Calculated properties

Compound  Symmetry  Case  Functional  Remark  Result
rhombohedral V₂CSe₂  R-3m, no. 166  -  r2SCAN+D3(BJ)  -  density 6.049 g/cm³; mean distance to the nearest neighbour 2.241 Å; lattice constant a 3.110 Å; lattice constant c 26.73 Å; mean distance from the V site to its 3 nearest neighbours 2.081 Å
InMnGaF6  P312  +3% biaxial strain in the (0001) plane  DFT (r2SCAN)  without LO-TO splitting  top optical phonon 499 cm-1
rhombohedral Zr₂Ir₃Ga₂  R-3m, no. 166  -  DFT (PBEsol)  without LO-TO splitting  top optical phonon 228 cm-1
trigonal SrLaPt₂P₂  P-3m1, no. 164  -  PBEsol+SOC  -  density of states within about 0.2 eV of the Fermi level 0.245 states/eV per atom
monoclinic Si₂GeGa  Cm, no. 8  -  DFT-LDA  -  density of states within about 0.2 eV of the Fermi level 0.226 states/eV per atom
monoclinic Pb₂Sn₃HgTe₆  Cm, no. 8  -  DFT (PBEsol)  -  elastic Debye temperature 166.4 K
tetragonal La₂InGe  P4/mmm, no. 123  -  DFT (PBEsol)  -  volume 27.0 Å³/atom
ZnCdOS  Cc  -  hybrid DFT (HSE06)  -  density 5.308 g/cm³; mean distance to the nearest neighbour 2.133 Å; lattice constant a 7.449 Å; lattice constant b 7.468 Å; lattice constant c 6.149 Å; β of the conventional cell 124.3 °